First-principles data

hexagonal PbHf₂C (#194) / DFT (PBEsol) / ΔEf: -0.71 eV/atom